Calculated properties

* La4NiO8 (space group Cmmm): r2SCAN+U+SOC (remark: The undoped crystal's own electrons and holes change the coefficient by 10 μV/K or more up to 10¹⁹ per cm³ at 900 K, and the second set's often at heavier doping and lower temperature too. Those values hang on the gap, and on giving electrons and holes the same relaxation time. HSE06 gives these bands a gap of 2.18 eV) undoped conductivity over relaxation time (a, 600 K) 0.00037 ×10¹⁸ per Ω m s, undoped conductivity over relaxation time (a, 900 K) 0.019 ×10¹⁸ per Ω m s, undoped conductivity over relaxation time (b, 600 K) 0.00025 ×10¹⁸ per Ω m s, undoped conductivity over relaxation time (b, 900 K) 0.012 ×10¹⁸ per Ω m s, undoped conductivity over relaxation time (c, 600 K) 0.00011 ×10¹⁸ per Ω m s, undoped conductivity over relaxation time (c, 900 K) 0.0060 ×10¹⁸ per Ω m s
* orthorhombic copper germanium selenide (space group Imm2, No. 44): r2SCAN+SOC (remark: The undoped crystal's own electrons and holes change the coefficient by 10 μV/K or more up to 10²¹ per cm³ at 300 K, up to 10²¹ at 600 K and up to 10²¹ at 900 K, and the second set's often at heavier doping and lower temperature too. Those values, of which some even have their sign reversed, hang on the overlap, and on giving electrons and holes the same relaxation time. r2SCAN can close a real gap) undoped conductivity over relaxation time (a, 300 K) 47 ×10¹⁸ per Ω m s, undoped conductivity over relaxation time (a, 600 K) 55 ×10¹⁸ per Ω m s, undoped conductivity over relaxation time (a, 900 K) 66 ×10¹⁸ per Ω m s, undoped conductivity over relaxation time (b, 300 K) 14 ×10¹⁸ per Ω m s, undoped conductivity over relaxation time (b, 600 K) 15 ×10¹⁸ per Ω m s, undoped conductivity over relaxation time (b, 900 K) 16 ×10¹⁸ per Ω m s
* BiSe2 (space group C2/m): r2SCAN+SOC (remark: The undoped crystal's own electrons and holes change the coefficient by 10 μV/K or more up to 10¹⁸ per cm³ at 600 K and up to 10¹⁹ at 900 K, and the second set's often at heavier doping and lower temperature too. Those values hang on the gap, and on giving electrons and holes the same relaxation time. r2SCAN usually makes a gap too narrow. HSE06 gives these bands a gap of 0.70 eV) undoped conductivity over relaxation time (third, 300 K) 2.7e-05 ×10¹⁸ per Ω m s, undoped conductivity over relaxation time (third, 600 K) 0.0086 ×10¹⁸ per Ω m s, undoped conductivity over relaxation time (third, 900 K) 0.088 ×10¹⁸ per Ω m s
* Ag2CuAsO4 (space group P1, No. 1): HSE06+SOC undoped conductivity over relaxation time (600 K) 0.00028 ×10¹⁸ per Ω m s, undoped conductivity over relaxation time (900 K) 0.016 ×10¹⁸ per Ω m s
* La2SnS5 (lanthanum tin sulfide) (space group Pbam, No. 55): HSE06+SOC undoped conductivity over relaxation time (c, 300 K) 1.8e-05 ×10¹⁸ per Ω m s, undoped conductivity over relaxation time (c, 600 K) 0.017 ×10¹⁸ per Ω m s, undoped conductivity over relaxation time (c, 900 K) 0.21 ×10¹⁸ per Ω m s
* beta-silver bismuth selenide: r2SCAN+SOC (remark: The undoped crystal's own electrons and holes change the coefficient by 10 μV/K or more up to 10¹⁸ per cm³ at 300 K, up to 10¹⁹ at 600 K and up to 10²⁰ at 900 K, and the second set's often at heavier doping and lower temperature too. Those values hang on the gap, and on giving electrons and holes the same relaxation time. r2SCAN usually makes a gap too narrow. HSE06 gives these bands a gap of 0.38 eV) undoped conductivity over relaxation time (a, 300 K) 0.045 ×10¹⁸ per Ω m s, undoped conductivity over relaxation time (a, 600 K) 1.4 ×10¹⁸ per Ω m s, undoped conductivity over relaxation time (a, 900 K) 5.7 ×10¹⁸ per Ω m s, undoped conductivity over relaxation time (c, 300 K) 0.023 ×10¹⁸ per Ω m s, undoped conductivity over relaxation time (c, 600 K) 0.69 ×10¹⁸ per Ω m s, undoped conductivity over relaxation time (c, 900 K) 3.1 ×10¹⁸ per Ω m s
* BaSr2Bi2 intermetallic (space group P-3m1, No. 164): HSE06+SOC undoped conductivity over relaxation time (600 K) 0.00018 ×10¹⁸ per Ω m s, undoped conductivity over relaxation time (900 K) 0.010 ×10¹⁸ per Ω m s
* Rh6Sn5B2 (rhodium tin boride) (space group P-62m, No. 189): r2SCAN+SOC (remark: The undoped crystal's own electrons and holes change the coefficient by 10 μV/K or more up to 10²¹ per cm³ at 300 K, up to 10²¹ at 600 K and up to 10²¹ at 900 K, and the second set's often at heavier doping and lower temperature too. Those values hang on the overlap, and on giving electrons and holes the same relaxation time. r2SCAN can close a real gap. HSE06 gives these bands no gap) undoped conductivity over relaxation time (300 K) 230 ×10¹⁸ per Ω m s, undoped conductivity over relaxation time (600 K) 230 ×10¹⁸ per Ω m s, undoped conductivity over relaxation time (900 K) 240 ×10¹⁸ per Ω m s
* TaSb2 (space group C2/m): HSE06+SOC undoped conductivity over relaxation time (best conducting, 300 K) 29 ×10¹⁸ per Ω m s, undoped conductivity over relaxation time (best conducting, 600 K) 33 ×10¹⁸ per Ω m s, undoped conductivity over relaxation time (best conducting, 900 K) 38 ×10¹⁸ per Ω m s, undoped conductivity over relaxation time (second, 300 K) 25 ×10¹⁸ per Ω m s, undoped conductivity over relaxation time (second, 600 K) 30 ×10¹⁸ per Ω m s, undoped conductivity over relaxation time (second, 900 K) 36 ×10¹⁸ per Ω m s
* Ta2FePtSn2 (space group I-42d): r2SCAN+SOC (remark: The undoped crystal's own electrons and holes change the coefficient by 10 μV/K or more up to 10¹⁹ per cm³ at 900 K, and the second set's often at heavier doping and lower temperature too. Those values hang on the gap, and on giving electrons and holes the same relaxation time. HSE06 gives these bands a gap of 1.33 eV) undoped conductivity over relaxation time (600 K) 0.0015 ×10¹⁸ per Ω m s, undoped conductivity over relaxation time (900 K) 0.050 ×10¹⁸ per Ω m s
* Ba2CaGa2P4 (barium calcium gallium phosphide) (space group C2/m, No. 12): HSE06+SOC undoped conductivity over relaxation time (best conducting, 600 K) 0.0060 ×10¹⁸ per Ω m s, undoped conductivity over relaxation time (best conducting, 900 K) 0.18 ×10¹⁸ per Ω m s, undoped conductivity over relaxation time (second, 600 K) 0.0020 ×10¹⁸ per Ω m s, undoped conductivity over relaxation time (second, 900 K) 0.052 ×10¹⁸ per Ω m s, undoped conductivity over relaxation time (third, 600 K) 0.00055 ×10¹⁸ per Ω m s, undoped conductivity over relaxation time (third, 900 K) 0.014 ×10¹⁸ per Ω m s
* NaSrAs (sodium strontium arsenide) (space group P-62m, No. 189): HSE06+SOC undoped conductivity over relaxation time (a, 900 K) 0.00023 ×10¹⁸ per Ω m s, undoped conductivity over relaxation time (c, 900 K) 0.00032 ×10¹⁸ per Ω m s